Compound & Space group & Functional & DOS at E$_F$ [per eV per atom] \\
\hline
LaAgSn2 & P4/nmm & r²SCAN & 0.47 \\
Hf$_2$Nb$_2$Al$_3$ & P6/mmm, #191 & r²SCAN & 0.44 \\